formula  symmetry  theory  result
La2TeI2  P-3m1  r²SCAN+rVV10  spin polarisation of the current, negative for the minority spin 0.0 %; root-mean-square Fermi velocity 4.43 10⁵ m/s; lowest plasma frequency of any direction 0.38 eV; resistivity times mean free path 33.7 10⁻¹⁶ Ω m²; resistivity times mean free path, along the best axis 22.6 10⁻¹⁶ Ω m²; highest plasma frequency of any direction 3.25 eV
ScCoC2  P4/nmm  r2SCAN meta-GGA  spin polarisation of the current, negative for the minority spin 0.0 %; lowest plasma frequency of any direction 2.50 eV; highest plasma frequency of any direction 3.34 eV; mean product of resistivity and mean free path 32.5 10⁻¹⁶ Ω m²; resistivity times mean free path, along the best axis 24.5 10⁻¹⁶ Ω m²; resistivity times mean free path, along the worst axis 38.7 10⁻¹⁶ Ω m²
Ta2V3Ga  R-3m  r2SCAN meta-GGA  spin polarisation of the current, negative for the minority spin 0.0 %; lowest plasma frequency of any direction 3.71 eV; highest plasma frequency of any direction 3.85 eV; resistivity times mean free path 10.4 10⁻¹⁶ Ω m²; resistivity times mean free path, along the best axis 9.9 10⁻¹⁶ Ω m²; resistivity times mean free path, along the worst axis 11.7 10⁻¹⁶ Ω m²
Ta3Co2Ru4B6  P1  r2SCAN meta-GGA  spin polarisation of the current, negative for the minority spin -24 %; lowest plasma frequency of any direction 1.27 eV; highest plasma frequency of any direction 1.57 eV; resistivity times mean free path 34.2 10⁻¹⁶ Ω m²; resistivity times mean free path, along the best axis 28.5 10⁻¹⁶ Ω m²; resistivity times mean free path, along the worst axis 41.0 10⁻¹⁶ Ω m²
antiperovskite La3AlN  Pm-3m  r2SCAN meta-GGA  spin polarisation of the current, negative for the minority spin 0.0 %; lowest plasma frequency of any direction 3.29 eV; highest plasma frequency of any direction 3.29 eV; resistivity times mean free path 22.4 10⁻¹⁶ Ω m²; resistivity times mean free path, along the best axis 22.4 10⁻¹⁶ Ω m²; resistivity times mean free path, along the worst axis 22.4 10⁻¹⁶ Ω m²
Ta2Te  P4/nmm  r²SCAN+rVV10  spin polarisation of the current, negative for the minority spin 0.0 %; root-mean-square Fermi velocity 2.27 10⁵ m/s; lowest plasma frequency of any direction 1.66 eV; resistivity times mean free path 24.1 10⁻¹⁶ Ω m²; resistivity times mean free path, along the best axis 20.5 10⁻¹⁶ Ω m²; resistivity times mean free path, along the worst axis 37.3 10⁻¹⁶ Ω m²
LiCaCu4  P-6m2  DFT (PBE)  spin polarisation of the current, negative for the minority spin 0.0 %
V2FeH2  I4/mmm  r2SCAN meta-GGA  spin polarisation of the current, negative for the minority spin 0.0 %; lowest plasma frequency of any direction 1.04 eV; highest plasma frequency of any direction 2.94 eV; resistivity times mean free path 19.6 10⁻¹⁶ Ω m²; resistivity times mean free path, along the best axis 13.9 10⁻¹⁶ Ω m²; resistivity times mean free path, along the worst axis 102.1 10⁻¹⁶ Ω m²
ThIr2PtB2  Cmmm  r²SCAN+rVV10  spin polarisation of the current, negative for the minority spin 0.0 %; root-mean-square Fermi velocity 7.42 10⁵ m/s; lowest plasma frequency of any direction 3.41 eV; resistivity times mean free path 12.4 10⁻¹⁶ Ω m²; resistivity times mean free path, along the best axis 5.7 10⁻¹⁶ Ω m²; resistivity times mean free path, along the worst axis 30.3 10⁻¹⁶ Ω m²
Sc4B3C  Cmcm  r2SCAN meta-GGA  spin polarisation of the current, negative for the minority spin 5 %; lowest plasma frequency of any direction 0.27 eV; highest plasma frequency of any direction 3.61 eV; resistivity times mean free path 26.1 10⁻¹⁶ Ω m²; resistivity times mean free path, along the best axis 15.3 10⁻¹⁶ Ω m²; root-mean-square Fermi velocity 3.82 10⁵ m/s
SrGaSn  P6_3mc  DFT (PBE)  spin polarisation of the current, negative for the minority spin 0.0 %
Ba3Ge3I2  C2/m  r²SCAN+rVV10  spin polarisation of the current, negative for the minority spin 0.0 %; root-mean-square Fermi velocity 4.04 10⁵ m/s; lowest plasma frequency of any direction 0.36 eV; resistivity times mean free path 65.7 10⁻¹⁶ Ω m²; resistivity times mean free path, along the best axis 35.1 10⁻¹⁶ Ω m²; resistivity times mean free path, along the worst axis 812.7 10⁻¹⁶ Ω m²
Ni4Bi13I6  Immm  r²SCAN+rVV10  spin polarisation of the current, negative for the minority spin 0.0 %; root-mean-square Fermi velocity 4.97 10⁵ m/s; lowest plasma frequency of any direction 0.42 eV; resistivity times mean free path 46.8 10⁻¹⁶ Ω m²; resistivity times mean free path, along the best axis 17.0 10⁻¹⁶ Ω m²; resistivity times mean free path, along the worst axis 902.6 10⁻¹⁶ Ω m²
cubic Laves phase ThIr2  -  r2SCAN meta-GGA  spin polarisation of the current, negative for the minority spin 0.0 %
AgTi3S6  R-3  r²SCAN+rVV10  spin polarisation of the current, negative for the minority spin 0.0 %; root-mean-square Fermi velocity 3.17 10⁵ m/s; lowest plasma frequency of any direction 1.26 eV; resistivity times mean free path 31.4 10⁻¹⁶ Ω m²; resistivity times mean free path, along the best axis 23.5 10⁻¹⁶ Ω m²; resistivity times mean free path, along the worst axis 94.4 10⁻¹⁶ Ω m²
Zr2NbSi  I-4  r2SCAN meta-GGA  spin polarisation of the current, negative for the minority spin 0.0 %; lowest plasma frequency of any direction 1.21 eV; highest plasma frequency of any direction 1.41 eV; resistivity times mean free path 50.2 10⁻¹⁶ Ω m²; resistivity times mean free path, along the best axis 43.9 10⁻¹⁶ Ω m²; resistivity times mean free path, along the worst axis 54.1 10⁻¹⁶ Ω m²
Lu2ZrSb2  Pnma  r²SCAN+rVV10  spin polarisation of the current, negative for the minority spin 0.0 %; root-mean-square Fermi velocity 2.80 10⁵ m/s; lowest plasma frequency of any direction 2.02 eV; resistivity times mean free path 26.8 10⁻¹⁶ Ω m²; resistivity times mean free path, along the best axis 19.5 10⁻¹⁶ Ω m²; resistivity times mean free path, along the worst axis 33.1 10⁻¹⁶ Ω m²
HfNb3GaC3  P3m1  r2SCAN meta-GGA  spin polarisation of the current, negative for the minority spin 0.0 %
Ba4Pd3Si5  Pmm2  r2SCAN meta-GGA  spin polarisation of the current, negative for the minority spin 3 %; lowest plasma frequency of any direction 1.84 eV; highest plasma frequency of any direction 2.51 eV; resistivity times mean free path 29.3 10⁻¹⁶ Ω m²; resistivity times mean free path, along the best axis 21.3 10⁻¹⁶ Ω m²; resistivity times mean free path, along the worst axis 46.0 10⁻¹⁶ Ω m²
TaTeSe  C2/m  r2SCAN meta-GGA  spin polarisation of the current, negative for the minority spin 0.0 %; lowest plasma frequency of any direction 1.47 eV; highest plasma frequency of any direction 3.71 eV; resistivity times mean free path 28.2 10⁻¹⁶ Ω m²; resistivity times mean free path, along the best axis 14.3 10⁻¹⁶ Ω m²; resistivity times mean free path, along the worst axis 66.9 10⁻¹⁶ Ω m²
KPt2Cu2Sb2  R-3m  r2SCAN meta-GGA  spin polarisation of the current, negative for the minority spin 0.0 %; lowest plasma frequency of any direction 1.07 eV; highest plasma frequency of any direction 5.41 eV; resistivity times mean free path 18.1 10⁻¹⁶ Ω m²; resistivity times mean free path, along the best axis 12.5 10⁻¹⁶ Ω m²; resistivity times mean free path, along the worst axis 182.1 10⁻¹⁶ Ω m²
Ca3SnN  Pm-3m  r2SCAN meta-GGA  spin polarisation of the current, negative for the minority spin -26 %; lowest plasma frequency of any direction 3.06 eV; highest plasma frequency of any direction 3.06 eV; resistivity times mean free path 21.3 10⁻¹⁶ Ω m²; resistivity times mean free path, along the best axis 21.3 10⁻¹⁶ Ω m²; resistivity times mean free path, along the worst axis 21.3 10⁻¹⁶ Ω m²
SrPdBi  Pnma  r2SCAN meta-GGA  spin polarisation of the current, negative for the minority spin 0.0 %; lowest plasma frequency of any direction 2.48 eV; highest plasma frequency of any direction 3.94 eV; resistivity times mean free path 22.0 10⁻¹⁶ Ω m²; resistivity times mean free path, along the best axis 13.9 10⁻¹⁶ Ω m²; resistivity times mean free path, along the worst axis 34.9 10⁻¹⁶ Ω m²
ScCuSn  F-43m  r2SCAN meta-GGA  spin polarisation of the current, negative for the minority spin 0.0 %; lowest plasma frequency of any direction 1.49 eV; highest plasma frequency of any direction 1.49 eV; resistivity times mean free path 76.5 10⁻¹⁶ Ω m²; resistivity times mean free path, along the best axis 76.5 10⁻¹⁶ Ω m²; resistivity times mean free path, along the worst axis 76.5 10⁻¹⁶ Ω m²